First-principles data

rhombohedral Sc8CN3 [R-3m] | r2SCAN+rVV10 | equilibrium crystal shape (ECS) elongation 1 | flatness of the Wulff polyhedron 1.145 | surface energy weighted by Wulff facet area fractions 1.52 J/m^2 | energy of formation of a 5 nm nanocrystal -1.044 eV per atom
cubic PtNi4U [F-43m], (1 1 1) surface | r²SCAN (remark: on the Pt side of (111), O next to Ni and U, H to Pt) | activation barrier Ea for H2O(ads) dissociation calculated with the r2SCAN functional 0.41 eV | transition-state energy ETS for dissociative adsorption of H2O (r²SCAN) -0.357 eV
tetragonal CuRb2F5 [P4/mmm] | r²SCAN | maximum magnetic moment on an individual atom 1.15 μ_B | saturation magnetisation μ_0M_s 0.00 T | energy advantage of parallel spin alignment over the best alternative arrangement -175 meV per magnetic atom
hexagonal MgSc2O [P63/mmc] | r2SCAN+rVV10 | modulus of rigidity 47 GPa | Young modulus 118 GPa